First-principles data

We ran vdW-DF2 on rhombohedral fluorine (space group R3̄m, rhombohedral) (at p = 8 GPa) and found that its calculated lowest direct bandgap is 1.152 eV. We ran WC on monoclinic Cs₂CoSeSF (space group Cm, monoclinic) (+2% axial strain in the [112̄0] direction) and found that its calculated lowest direct bandgap is 0.779 eV.